First-principles data

Crystal, Space group, System, Theory, Remark, Result
the reaction Si2H6* → SiH3SiH2* + H* on Si-terminated tetragonal MoSi2(112) precovered with 12.1 O per nm², -, 1.24 nm² cell, harmonic transition-state theory on optB88-vdW//rev-vdW-DF2, the same calculation in rev-vdW-DF2 missed its lab check on clean surfaces' barriers; the surface itself rearranges; the layer has a lower arrangement that the search missed; may include a further rebuilding of the surface, "log10 of the forward rate constant in s⁻¹ at 200 °C -0.2; log10 of the forward rate constant in s⁻¹ at 300 °C 2.1; log10 of the forward rate constant in s⁻¹ at 400 °C 3.7; log10 of the reverse rate constant in s⁻¹ at 300 °C, per site at unit coverages 2.3"
InGaZnO4 in a low-density amorphous state at 4.75 g/cm³, -, "O atom (bonded to 1 In and 2 Zn at 1.87 to 1.99 Å), defect-free, quenched sample 2", r²SCAN, "such values missed their lab check; a learned potential made the glass; the sign means little, as η is near 1", C_Q(¹⁷O) 5.74 MHz; asymmetry η_Q of the quadrupole coupling tensor 0.92
V_O at the 180° (100) domain wall in orthorhombic Pca2_1 ZrO2, -, "with the tetragonal pattern reversed and the polar layers in register, charge 0, defect at (0.25, 0.75, 0.25) of the non-polar parent's cell, 3-fold O site, one defect per 51 Å² of wall, wall moving with oxygen crossing the cation plane", r²SCAN on r²SCAN+rVV10 geometries, not checked against measurements, intrinsic domain-wall motion barrier (no defect) for the same wall area 0.071 eV
electron-impact ion-pair formation from gas-phase WCl3(NH2) yielding WCl3⁺ and NH2⁻, -, -, PBE0-D3(BJ)//ωB97X-D3(BJ), not checked against measurements; a ground state's spin is unsure, minimum energy thermochemically required for the reaction at 0 K 11.23 eV
"F atom transfer from adsorbed SiCl2F to the Si-terminated NbSi2(10-12) surface, leaving SiCl2*", -, -, r²SCAN+rVV10//rev-vdW-DF2, the same calculation in rev-vdW-DF2 missed its lab check; the saddle has no imaginary mode on a rigid slab, energy barrier for the surface reaction from the adsorbed initial state 0.24 eV
oxygen vacancy in amorphous indium–gallium–zinc oxide (In:Ga:Zn atomic ratio 3:2:1), -, 174-atom sample no. 5, HSE06 + transition-state theory with r²SCAN prefactors, a learned potential made the glass; not checked against measurements, "activation energy E_a for diffusion of the defect with charge +2 between 100 and 400 °C 1.32 eV; log10 of the diffusion prefactor in cm²/s (charge +2, 100 to 400 °C) -1.1"
a-Si3N4 with 4.3 NH2/nm² and 4.3 NH/nm², -, "SiH4 adsorbed, 1.16 nm² cell, gas at 10 Pa", transition-state theory on rev-vdW-DF2//r²SCAN+rVV10, not checked against measurements; one patch of a glass that a learned potential made; the slab has a lower form, "log10 θ_eq of the intact molecule at 250 °C, neglecting reactions -7.9"
orthorhombic Rh2B, No. 62, "r2SCAN structure, axes b < a < c", GGA-PBEsol, -, Sharvin conductance per unit area through the (001) plane 0.511 ×10¹⁵ S/m²; Sharvin conductance per unit area through the (100) plane 0.619 ×10¹⁵ S/m²; Sharvin conductance per unit area through the (010) plane 0.626 ×10¹⁵ S/m²; Sharvin conductance per unit area through the (110) plane 0.631 ×10¹⁵ S/m²; Sharvin conductance per unit area through the (101) plane 0.597 ×10¹⁵ S/m²; Sharvin conductance per unit area through the (011) plane 0.613 ×10¹⁵ S/m²
"initially bare Si0.5Ge0.5(100), with buckled dimers (p(2×2)), after adsorbing 13.1 F per nm²", -, "removal of one surface atom as SiF4(g), 1.23 nm² cell", rev-vdW-DF2//r²SCAN+rVV10, "not checked against measurements; a rebuilt layer, which a real surface needn't reach; an upper bound; one random arrangement of the alloy", "removal energy at the easiest site found, with any ligands taken from the surface 1.05 eV"
clean Mo(110) surface, -, "surface Mo atom (bonded to 10 Mo, and to 2 C and Co of the adsorbate; 0.1 Å below the adsorbate-free surface's top heavy atom) beside intact adsorbed CoCp(CO)2, coverage 0.89 per nm²", r²SCAN on r²SCAN+rVV10 geometries, -, "Bader charge on Mo in the ground state 0.37 e; net Bader charge of the core-ionized molybdenum atom, core-hole charge included -0.11 e"
gaseous RuS2, -, name: ruthenium disulfide, ωB97M-V//ωB97X-D3(BJ), not checked against measurements; a ground state's spin is unsure, EA_vert 2.47 eV; adiabatic electron affinity EA_ad 2.69 eV; VDE (anion) 2.93 eV
"anion dissociation (NbFCl⁻ → NbF + Cl⁻, gas phase)", -, -, ωB97M-V//ωB97X-D3(BJ), not checked against measurements; a ground state's spin is unsure, reaction energy for dissociation at 0 K 2.77 eV
coordination change in water from six-coordinate octahedral [SiF4(H2O)2] to five-coordinate trigonal bipyramidal [SiF4(H2O)] (both in the singlet state), -, balanced by liquid water, PBE0-D3(BJ)/SMD//B3LYP-D4 with no outer waters, not checked against measurements, standard Gibbs energy difference (products − reactants) at 25 °C 4.9 kJ mol⁻¹
cubic Y2O3, -, "Ge incorporated on the Y sublattice, charge -1, on the Y site with 6 O at 2.28 Å", r²SCAN, -, Bader partial charge q on one oxygen atom lying 2.0 Å from the defect center -1.43 e; average net Bader charge of 2 oxygen atoms at a distance of 2.1 Å from the defect centre -1.42 e; average net Bader charge of 2 oxygen atoms at a distance of 2.8 Å from the defect centre -1.42 e; Bader partial charge q on one oxygen atom lying 2.9 Å from the defect center -1.42 e; average net Bader charge of 2 yttrium atoms at a distance of 3.3 Å from the defect centre 2.20 e; average net Bader charge of 2 yttrium atoms at a distance of 3.5 Å from the defect centre 2.20 e
"Zr(NEtMe)4 adsorbed on hydroxylated α-Al2O3(0001), with 15.3 bridging OH per nm²", -, "coverage 0.73 per nm², intact", HSE06-D3//r²SCAN+rVV10, not checked against measurements, adsorption energy (negative if bound) -1.45 eV
monoclinic P21/c phase of HfO2 with 1.56% uncompensated vacancies on the O sublattice, -, "clamped to the polar phase's (111) plane at 0% biaxial strain, in its own lowest orientation, Hf32O63 cell", HSE06 on r²SCAN+rVV10 geometries, not checked against measurements; the monoclinic phase is strongly distorted, energy relative to the polar orthorhombic Pca2_1 film 13.6 meV per formula unit
amorphous In-Ga-Zn oxide (In:Ga:Zn = 2:1:2), -, "O atom (bonded to 2 In and 2 Zn at 1.94 to 2.23 Å), defect-free, quenched sample 4", r²SCAN with semicore states, such values missed their lab check; a learned potential made the glass, C_Q(¹⁷O) 1.63 MHz
reaction Ru(EtCp)2* → Ru(EtCp)* + (EtCp)* on Ru(0001) precovered with 0.6 (EtCp) per nm², -, 1.59 nm² cell, RPBE//rev-vdW-DF2, the clean surface's value is doubtful; DFT didn't follow the whole path, "ΔΔE_TS (covered − clean, each vs. gas phase) 0.00 eV"
unsupported (-111) nanosheet comprising 10 cationic layers of m-Hf0.5Zr0.5O2 (P21/c), -, "Hf and Zr in alternate planes, bare", r²SCAN on r²SCAN+rVV10 geometries, not checked against measurements, surface energy γ (mean of both faces) 1.2 J/m2; energy measured from that of the bulk P21/c monoclinic structure 163.7 meV per cation; absolute vacuum-level difference between the two surfaces 0.05 eV
single Ru adatom on the Cu_0.75Zn_0.25 top layer of Cu(100), -, -, transition-state theory on RPBE with r²SCAN+rVV10's prefactor, "not checked against measurements; the added element's arrangement is assumed; the prefactor is assumed, and may be tenfold off", single-path rate of place exchange between adatom and surface atom at 25 °C 1200 s⁻¹; single-path rate of place exchange between adatom and surface atom at 100 °C 95000 s⁻¹; single-path rate of place exchange between adatom and surface atom at 250 °C 1.4e+07 s⁻¹; single-path rate of place exchange between adatom and surface atom at 400 °C 2.3e+08 s⁻¹
amorphous SiCN:H dielectric whose H atomic fraction is 39% (represented by Si36N22C28H54), -, "one NO molecule, at one cell's lowest site, centred 2.8 Å from the nearest atom of the undisturbed glass, closest contact N to H 2.51 Å", r²SCAN+rVV10, not checked against measurements; the glass is a bond-switching model; the search can miss sites where the gas takes an electron or reacts, incorporation energy relative to the isolated gas species (negative if bound) -0.36 eV; zero-point energy correction to the solution energy 0.02 eV
freestanding (110)-oriented nonpolar Pbcn HfO2 thin film with a thickness of 4 cation layers, -, "indexed on a 4.9 × 5.7 × 5.2 Å cell, with 2 H2O taken up on each face per 39 Å² cell", LDA on r²SCAN+rVV10 geometries, the same calculation in r2SCAN+rVV10 missed its lab check, "surface energy γ (mean of both faces, relative to the crystal and free H2O at 0 K) -0.2 J/m2; adsorption energy per H2O relative to the bare film (negative if favorable) -2.207 eV"
α-quartz SiO2, P3221, "interstitial Ag, net spin 0 μB at charge +1 and 1 μB at charge 0", HSE, one charge is never the lowest (negative U); one vibration describes it poorly; such values missed their lab check, "Huang–Rhys factor in charge state +1, starting from the geometry of charge state 0 150; accepting-mode phonon energy ħΩ for charge state +1, along the +1/0 configuration coordinate 13 meV; accepting-mode phonon energy ħΩ for charge state 0, along the +1/0 configuration coordinate 12 meV; photoluminescence linewidth at 0 K for recombination of a valence-band hole with the defect in charge state 0 0.57 eV"
the intermediate in the aqueous cleavage of the Sn-O bond of Sn(OH)3-OSn(OH)3 (a cluster model of SnO2) by F⁻, -, "no further explicit waters, etchant at 1 mol/L, a path on which the metal first binds the new group; at this point: with the bond whole and a new group other than water on the metal", ωB97M-V/SMD//B3LYP-D4, -, WBI(Sn–O_leaving) 0.54; IAO partial charge of the central Sn 2.00 e; IAO partial charge of the leaving oxygen atom -1.06 e; Wiberg bond order of the new Sn–F bond 0.44